Simulation summary

Sc3TiO6 (R-3) / r²SCAN / γ (most stable face and termination): 1.07 J m-2
Bi3SbTe6 (P2_1/m), (20-5) face / r²SCAN+D4 (remark: may be polar) / surface energy σ: 0.21 J m-2